HSE predicts that CaIn₂O₄ (calcium indate) (space group No. 63) (+0.5% equibiaxial strain in (100)) has a V/N of 12.7 Å³ per atom.